NH2 on Ru(0001), 1.02 nm² cell / optB88-vdW//rev-vdW-DF2 / mean formation energy per adsorbate (13.8 per nm², against NH3(g) and H2(g)): -0.04 eV / mean formation energy per adsorbate (15.7 per nm², against NH3(g) and H2(g)): 0.34 eV
an isolated pair of neutral Ar and K atoms, lowest electronic state found, relative to the separate atoms / scalar-relativistic LDA (remark: not checked against measurements) / interaction energy (0.15 Å apart): 11811.3 eV / interaction energy (0.2 Å apart): 6783.9 eV / interaction energy (0.25 Å apart): 4342.1 eV / interaction energy (0.3 Å apart): 2958.2 eV / interaction energy (0.35 Å apart): 2034.8 eV / interaction energy (0.4 Å apart): 1446.6 eV
gas-phase abstraction Cu(iPr-amd) + OH → Cu(CH3CH(CH3)NC(CH2)NCH(CH3)CH3) + H2O, iPr-amd: N,N'-diisopropylacetamidinate / PBE0-D3(BJ)//ωB97X-D3(BJ) (remark: the same calculation in ωB97M-V missed its lab check on transition metals' reaction enthalpies) / reaction enthalpy at 298 K: -89.9 kJ/mol
α-cristobalite SiO2(101) surface with a single-silanol density of 4.9 nm⁻², reaction O-Hf(C5H5)(NMe2)2* + OH → O-Hf(C5H5)(NMe2)(NMeCH2)* + H2O (hydrogen abstraction by a radical; following O-H* + HfCp(NMe2)3 → O-Hf(C5H5)(NMe2)2* + HNMe2; the grafted Hf is bonded to one O of the surface), 1.63 nm² cell / r2SCAN+rVV10 (remark: not checked against measurements) / reaction energy (from the separated reactants to the separated products): -1.24 eV / reaction energy (from the separated reactants to the separated products, at the best site found): -1.30 eV
thermal ALD of Ir on Ir(111) using Ir(Me-amd)(CO)2 and H2, doses: 10 Pa for 2 s then 100 Pa for 10 s, with 5 s purges, Me-amd: N,N'-dimethylacetamidinate / a mean-field microkinetic model on rev-vdW-DF2 (worse than guessing on published processes) (remark: this model missed its lab check; the model has no sink for the precursor's carbon, so any that stays limits growth; by-products leave only because the model's crowding weakens their binding; self-limited growth, with solid C favoured; growth that counts as self-limited may still rise with the dose) / net Ir growth per cycle (200 °C): 0.92 atoms/nm² / net Ir growth per cycle (300 °C): 17 atoms/nm²
a free-standing (001) film of 6 cation layers cut from polar orthorhombic (Pca21) HfO2, polar axis c, 1×2 cell, with 2 × (OH⁻ added on the positive face and H⁺ added on the negative face), doped with 1 Be for Hf and 1 O vacancy per 52 Å² cell, dopants in the middle layers / r2SCAN+rVV10 (remark: not checked against measurements; the doped film is only metastable; sensitive to the arrangement of H; its sign can depend on which middle layer the dopants took) / change on doping in the vacuum-level step (polarization's positive face minus polarization's negative face): 0.50 eV
pristine rutile TiO2(110) after substitution of 2 Cl for each of 7.8 O/nm², 1.15 nm² cell / r2SCAN+rVV10 (remark: a rebuilt layer, which a real surface needn't reach; sensitive to the slab's thickness) / mean Bader charge before the modification (lifted surface Ti bonded to 4 Cl of the added atoms): 2.34 e / mean Bader charge after the modification (lifted surface Ti bonded to 4 Cl of the added atoms): 2.11 e / mean length of the intact back bonds to O before the modification (lifted surface Ti bonded to 4 Cl of the added atoms): 1.816 Å / mean length of the intact back bonds to O after the modification (lifted surface Ti bonded to 4 Cl of the added atoms): 1.972 Å
amorphous Al2O3 with 7.2 F per nm², reaction Al(CH3)2* + F* + Al(CH3)3(g) → Al(CH3)3* + AlF(CH3)2(g) at a top Al atom (originally bonded to 2 O and 2 F), 1.11 nm² cell / r2SCAN+rVV10 (remark: not checked against measurements; a state may be metastable; one patch of a glass that a learned potential made; the surface is metastable, as it has a lower form) / reaction energy of the ligand's uptake: 1.20 eV
gas-phase electron-impact dissociative ionization Mo(CO)5(OH2) + e⁻ → H2O⁺ + Mo(CO)5 + 2e⁻ / ωB97M-V//ωB97X-D3(BJ) (remark: not checked against measurements) / thermochemical threshold energy at 0 K: 13.23 eV
amorphous SiCN:H dielectric whose H atomic fraction is 39% (represented by Si36N22C28H54), reaction Si-N + H2 → Si-H + H-N of one molecule with one Si-N bond, at one 1.75 Å bond picked for a low transition state, with the attacked Si bonded to 2 N and 2 C, and the leaving N to 1 H and 2 Si at angles of 108° and 115° to the bond / PBE0-D3(BJ) on r2SCAN+rVV10 geometries (remark: the glass is a bond-switching model) / calculated gap of the cell at Γ (before the molecule comes): 5.46 eV / calculated gap of the cell at Γ (with the molecule beside it, before it reacts): 5.48 eV
gas-phase dissociative ionization e⁻ + Zn(dmae) → Zn + dmae⁺ (rearranged) + 2 e⁻, dmae: 2-dimethylaminoethoxo / PBE0-D3(BJ)//ωB97X-D3(BJ) (remark: not checked against measurements) / thermochemical threshold energy at 0 K: 6.59 eV
the gas-phase ligand exchange MoO2Br2 + SiH3N(CH3)2 → MoO2(N(CH3)2)Br + SiH3Br / ωB97M-V//ωB97X-D3(BJ) / Eckart tunneling factor at the highest transition state (100 °C): 1 / Eckart tunneling factor at the highest transition state (200 °C): 1 / Eckart tunneling factor at the highest transition state (300 °C): 1 / Eckart tunneling factor at the highest transition state (400 °C): 1
CSi in P6_3mc, No. 186, Ti on Si's site at the C core of the Frank partial of vacancy type, 4H polytype, Burgers vector 1/4[0001], line along ⟨11-20⟩, fault plane (0001), lowest core structure found, one defect per 12.3 Å of line / r2SCAN meta-GGA (remark: this method missed its lab check in Si) / binding energy to the dislocation (positive if they attract, Fermi level 0.57 eV above the valence band): 1.79 eV / binding energy to the dislocation (positive if they attract, Fermi level 1.74 eV above the valence band): 1.79 eV
Si2N2O in Cmc21, vacancy of O next to a vacancy of O, charge +1, spin 1/2, about Cs symmetry, nucleus: N with 3 Si at 1.70 to 1.75 Å, 1.7 Å from the atom with the most spin, mean of 2 alike / HSE06 hybrid DFT (remark: this charge is never the stable one) / net p spin on the atom (in its PAW sphere): 0.035 electrons
OZn, N–N complex (N_O–N_O), in its lowest form at each charge / HSE06 hybrid DFT (remark: the pair may not be bound; not checked against measurements) / lowest principal value of the elastic dipole (positive if it expands the crystal) (charge -2, Fermi level at the valence band top): 1.6 eV / middle principal value of the elastic dipole (positive if it expands the crystal) (charge -2, Fermi level at the valence band top): 2.4 eV / highest principal value of the elastic dipole (positive if it expands the crystal) (charge -2, Fermi level at the valence band top): 3.2 eV
amorphous InGaZnO4 of low density (4.75 g/cm³), O atom (bonded to 2 In and 1 Ga; 2.79 Å from the defect) at interstitial H (charge -1; as H on metal; nearest metals Ga at 1.6 Å, In at 2.3 Å, Zn at 2.7 Å, Ga at 3.0 Å and Ga at 3.0 Å) / r2SCAN meta-GGA (remark: not checked against measurements; a learned potential made the glass; usually not the lowest form at this charge; includes a lasting rearrangement of the glass; without the cell's charged background, about 0.2 eV higher per unit of positive charge; with the core hole its sign may differ) / initial-state O 1s binding-energy shift (relative to its element's mean in the defect-free film): -0.19 eV / initial-state O 1s binding-energy shift (relative to the same atom without the defect): -0.40 eV
amorphous In-Ga-Zn oxide (In:Ga:Zn = 3:1:1), H atom (of a hydroxyl; nearest O at 0.969 and 2.37 Å; its O has In at 2.14 Å (which has 6 O), In at 2.34 Å (6 O), In at 2.43 Å (5 O)) at interstitial H (charge +1; as a hydroxyl; nearest metals In at 2.5 Å, In at 2.8 Å, In at 2.9 Å, In at 3.1 Å and In at 3.1 Å) / LAK on r2SCAN geometries (remark: such values missed their lab check, which had only other elements; a learned potential made the glass) / quadrupole coupling C_Q of ²H: 0.292 MHz / field-gradient asymmetry η: 0.04
AsGa, N–H complex (N_As–H_i), in its lowest form at each charge / DD-r2SCAN / relaxation volume (charge +1, Fermi level at the valence band top): -8.6 Å³ / relaxation volume (charge +1, Fermi level at the conduction band bottom): 9.5 Å³ / slope of the formation energy with tensile biaxial strain in the (001) plane (charge +1, Fermi level at the valence band top): 46 meV/% / slope of the formation energy with tensile strain under uniaxial stress along [110] (charge +1, Fermi level at the valence band top, minimum over orientations): -16 meV/% / slope of the formation energy with tensile strain under uniaxial stress along [110] (charge +1, Fermi level at the valence band top, maximum over orientations): 61 meV/%
disordered RuO2 layer on Ru(0001), with 3.8 OH per nm² (a model of ruthenium's native oxide), tricarbonyl(trimethylenemethane)ruthenium adsorbed on a full inhibitor layer of (dimethylamino)trimethylsilane (bound by SiMe3(NMe2) + H* → SiC3H9* + C2H7N; 2.5 per nm²), less one molecule per cell,, 1.57 nm² cell / transition-state theory on optB88-vdW//r2SCAN+rVV10 (remark: not checked against measurements; its electronic state is in doubt; one patch of a glass that a learned potential made; with estimated vibrations) / Arrhenius activation energy of molecular desorption (250 °C): 0.63 eV / log10 of the rate constant of molecular desorption in s⁻¹ (150 °C): 10.7 / log10 of the rate constant of molecular desorption in s⁻¹ (250 °C): 12.1 / log10 of the rate constant of molecular desorption in s⁻¹ (350 °C): 13.1
amorphous HfAl2O5, reaction Al-O + HF → Al-F + H-O of one molecule with one Al-O bond, at one 1.88 Å bond picked for a low product, with the attacked Al bonded to 6 O, and the leaving O to 3 Al at angles of 89° and 120° to the bond / PBE0-D3(BJ) on r2SCAN+rVV10 geometries (remark: a learned potential made the glass; the molecule falls apart with no barrier) / calculated gap of the cell at Γ (in the product): 6.67 eV
boron-doped wurtzite Al0.67Sc0.33N (16.7% of cation sites), (0001) film at -2% biaxial strain, one quasi-random Al24Sc16B8N48 cell, lowest unconstrained path found for polarization reversal in 48 formula units / HSE06 on r2SCAN+rVV10 geometries (remark: not checked against measurements) / switching barrier: 57.8 meV per formula unit
gaseous CoCp(CO)(N2), name: carbonyl(cyclopentadienyl)(dinitrogen)cobalt / binary-encounter-Bethe (BEB) theory on Hartree-Fock orbitals with an ωB97M-V threshold (remark: not checked against measurements; its ionization threshold is unsure; Hartree-Fock's electronic state may differ from DFT's; a ground state's spin is unsure) / electron-impact ionization rate coefficient (Maxwellian electrons, kT = 2 eV): 8.9e-16 m³/s / electron-impact ionization rate coefficient (Maxwellian electrons, kT = 3 eV): 4.7e-15 m³/s / electron-impact ionization rate coefficient (Maxwellian electrons, kT = 5 eV): 2.4e-14 m³/s / electron-impact ionization rate coefficient (Maxwellian electrons, kT = 10 eV): 1.2e-13 m³/s
(2×1) oxygen-covered W(110) surface (½ ML in threefold sites), reaction aniline → C6H6N* + H* (by C-H scission, on the surface's metal atoms), 1.13 nm² cell / rev-vdW-DF2//r2SCAN+rVV10 (remark: r2SCAN+rVV10 missed its lab check on barriers) / activation barrier (from the adsorbed state): 1.03 eV / transition-state energy (relative to the separated reactants): -0.15 eV
α-GeSe in Pnma, No. 62, Cl-for-Se substitution / r2SCAN+rVV10 with HSE06 band edges (remark: this method missed its lab check) / transition level above valence band (+1/-1): 1.21 eV / transition level below conduction band (+1/-1): 0.15 eV
DB_As (back bonds to 2 Ga + 1 Al) near the Al2O3/GaAs interface on the As-terminated (001) face of GaAs, 1.0 Å into the GaAs from interface 2, the lower As-terminated (001) face of GaAs against Al2O3, total charge +1, reaction: As-H + H on an anion → bare As + H2 / HSE06 + transition-state theory with a kT/h prefactor (remark: one path at one site in one model; the bonds that change differ from those named; an end point may not be fully relaxed; more than one step, with one saddle converged; not checked against measurements) / log10 of the zero-point-corrected reverse rate per second (at 125 °C): -13.4 / log10 of the zero-point-corrected reverse rate per second (at 400 °C): -2.4
surface reaction cyclo[C(CH2CH3)(SiH3)CHCHCHCH](ads) → cyclo[C(CH2CH3)(SiH2)CHCHCHCH](ads) + H(ads) on IrSi(011) (Si termination, b < a < c setting) / rev-vdW-DF2 (remark: this method missed its lab check; a much lower path may exist; it probably has a faster way to split; only an estimate, as no saddle converged) / activation barrier from the adsorbed reactant: 1.40 eV / energy of the transition state relative to the gas-phase reactant: -0.36 eV
dissociative electron ionisation of an isolated SiFClI molecule into SiFI⁺, atomic chlorine and 2 outgoing electrons / B2GP-PLYP-D3(BJ)//ωB97X-D3(BJ) (remark: not checked against measurements) / thermochemical threshold energy at 0 K: 12.18 eV
Sr-site-substituted SrTiO3 in the perovskite structure (4 Ca per 8 f.u.), one quasi-random cell, (001) film at +1% biaxial strain, space group Pm, pseudocubic axes a ≤ b / r2SCAN+rVV10 (remark: this method missed its lab check; the perovskite cell's tilts and polarity may come from its cation order; for one orientation of the dopants; the cell is polar, so this may be a frozen ferroelectric's response; r2SCAN+rVV10 missed a lab check of how strain shifts anatase's soft mode; omits the quantum motion that keeps real SrTiO3 non-polar) / soft-mode frequency along a: 184 cm-1 / soft-mode frequency along b: 58 cm-1 / soft-mode frequency along c: 101 cm-1 / soft-mode share of the ionic permittivity along a: 0.13 / soft-mode share of the ionic permittivity along b: 0.70 / soft-mode share of the ionic permittivity along c: 0.21
(111) facet of MgO, hydroxylated to 13.1 bridging OH per nm², O atom (in ClMoO2; bonded to Mo; accepting an H bond from O; one of 2 alike) of the adsorbed product of the step O-H* + MoO2Cl2 → O-MoO2Cl* + HCl, coverage 1.09 per nm² / PBEsol ΔSCF on r2SCAN+rVV10 geometries (remark: not checked against measurements; the product may have lower forms; less sure, as electrons probably drifted into a level that the hole pulls down) / core-level O 1s binding-energy shift (relative to O bonded to Mo in gaseous MoO2Cl2): -5.09 eV
O2 on Al/Rh-terminated RhAl(110) / detailed balance with unit sticking on optB88-vdW//rev-vdW-DF2 (remark: the same calculation in rev-vdW-DF2 missed its lab check on binding energies; some starts fell apart, so it may be short-lived) / log10 of the desorption rate constant in s⁻¹ (200 °C): -0.6 / log10 of the desorption rate constant in s⁻¹ (300 °C): 2.4 / log10 of the desorption rate constant in s⁻¹ (400 °C): 4.4
amorphous In-Ga oxide (In:Ga = 3:1), Ga atom (bonded to 4 O; 3.78 Å from the defect) at interstitial H (charge -1; as a hydroxyl; nearest metals In at 2.6 Å, In at 2.6 Å, In at 2.6 Å, In at 2.8 Å and In at 3.1 Å) / r2SCAN meta-GGA (remark: not checked against measurements; a learned potential made the glass; it may ionize in a larger cell; metals trap two of the electrons, and in HSE06 such forms are almost never as stable as charge +1; includes a lasting rearrangement of the glass; without the cell's charged background, about 0.2 eV higher per unit of positive charge; with the core hole its sign may differ) / initial-state Ga 1s binding-energy shift (relative to its element's mean in the defect-free film): -0.17 eV / initial-state Ga 1s binding-energy shift (relative to the same atom without the defect): -0.08 eV
clean m-HfO2(001), etch step *HfF2 + HF(g) → *HfF2-F + H (on 1 O) (HF splitting its H-F bond; once the site has reacted with 2 HF), 1.06 nm² cell / ωB97M-V//r2SCAN+rVV10 (remark: not checked against measurements; the product is barely a minimum; the surface is metastable, as it has a lower form) / reaction energy (from the separated reactants to the product): -0.25 eV